Formula	Space group	System	Method	Remark	Result
strontium metatantalate (SrTa2O6)	C2/m, No. 12	shear strain of +3.6% between the [100] and [010] directions	DFT-r2SCAN	without LO-TO splitting	top zone-centre optical mode 859 cm^-1
MgSc3Pd2	P4/mmm, No. 123	-	r2SCAN+SOC	-	volume 20 Å^3/atom
Ga3P2As	Pmn2_1, No. 31	-	DFT-PBEsol	-	G_Hill 49.75 GPa; E_VRH 123.5 GPa; ν (Hill average) 0.241; Vickers hardness H_V from an empirical formula 7.513 GPa; longitudinal sound velocity v_l (polycrystalline) 5.644 km s⁻¹
Na2LaBiS4	P2/m, No. 10	-	MS2	-	hole eff. mass (directional harmonic avg.) 0.575 m_0
SrCa3Cu	Pm-3m, No. 221	-	PET-OMAD-S (machine-learned potential)	-	volume 37 Å^3/atom
CdI2-type hafnium(IV) selenide	-	+1.6% [1-100] uniaxial strain	r2SCAN+D3(BJ)	-	wavenumber of the lowest-lying optical phonon at the Brillouin zone centre (negative if imaginary) 102.5 cm^-1
SrMgS2	P4/mmm, No. 123	-	PET-OMAD-S (machine-learned potential)	-	elastic constant C44 29.66 GPa; ν (Hill average) 0.239; longitudinal sound velocity v_l (polycrystalline) 5.859 km s⁻¹; aggregate shear-wave velocity V_S 3.430 km s⁻¹; Θ_D (elastic) 400.2 K
Ti3Ni2In	P4/mmm, No. 123	-	DFT-r2SCAN	-	DOS within ~0.4 eV of E_F 1.045 states/eV per atom; maximum phonon frequency at Γ (simulation cell) 306.5 cm^-1